crystal & space group & case & theory & remark & result \\
\hline
MnFe3 & C2/m & +2% biaxial strain in the (001) plane & PET-OMat-S (machine-learned potential) & - & strain energy E$_{s}$ 3.978 meV per atom; average in-plane stress (tensile positive) 2.778 GPa \\
rhombohedral KTiSe$_{2}$ & No. 160 & -4.5% (0001) biaxial strain & PET-OMat-S (machine-learned potential) & - & strain energy E$_{s}$ 27.44 meV per atom; average in-plane stress (tensile positive) -4.010 GPa \\
Hf3ZrO8 & Amm2 & -0.8% biaxial strain in the (100) plane & DFT (r2SCAN) & - & strain energy E$_{s}$ 1.615 meV per atom; average in-plane stress (tensile positive) -2.610 GPa \\
rhombohedral ordered Ba$_{0.5}$Sr$_{0.5}$TiO$_{3}$ & No. 160 & -0.75% (0001) biaxial strain & rigid-ion Morse (force field) & doubtful & strain energy E$_{s}$ 1.684 meV per atom; average in-plane stress (tensile positive) -2.929 GPa \\
α-LiAlO2 & R-3m & -1.5% uniaxial strain along [0001], other dimensions held & PET-OMat-S+D3(BJ) (machine-learned potential) & - & strain energy E$_{s}$ 1.632 meV per atom; σ (uniaxial, tension positive) -4.422 GPa \\
tetragonal ordered Sc$_{0.5}$Ga$_{0.5}$N & No. 115 & [100] axis strained uniaxially by +1.5% & PET-OMat-S (machine-learned potential) & - & strain energy E$_{s}$ 1.666 meV per atom; σ (uniaxial, tension positive) 2.655 GPa \\
rhombohedral Sb$_{2}$STe$_{2}$ & No. 160 & +1.5% (0001) biaxial strain & SevenNet-0+D3(BJ) (machine-learned potential) & - & strain energy E$_{s}$ 1.605 meV per atom; average in-plane stress (tensile positive) 0.584 GPa \\
CsBa2AsCl2 & P-6m2 & +0.75% uniaxial strain along [11-20] & MACE-MPA-0 (machine-learned potential) & - & strain energy E$_{s}$ 0.202 meV per atom; σ (uniaxial, tension positive) 0.224 GPa \\
TiSnSe$_{4}$ & - & two-dimensional crystal, in-plane strain: +2%, biaxial & PET-MAD-S 1.6 (machine-learned potential) & - & strain energy E$_{s}$ 7.409 meV per atom; mean normal membrane stress (tension positive) 1.441 N/m \\
orthorhombic sodium disilicate (Na$_{2}$Si$_{2}$O$_{5}$) & No. 37 & -0.5% (001) biaxial strain & MACE-MPA-0 (machine-learned potential) & - & strain energy E$_{s}$ 0.336 meV per atom; average in-plane stress (tensile positive) -0.761 GPa \\
trigonal ordered W$_{0.25}$Mo$_{0.75}$Se$_{0.25}$Te$_{1.75}$ & No. 156 & -1.5% (0001) biaxial strain & r2SCAN+rVV10 & - & strain energy E$_{s}$ 5.940 meV per atom; average in-plane stress (tensile positive) -2.597 GPa \\
monoclinic Ba$_{2}$LaNbO$_{6}$ & No. 12 & -1% (001) biaxial strain & DFT (PBE) & - & strain energy E$_{s}$ 1.744 meV per atom; average in-plane stress (tensile positive) -1.718 GPa \\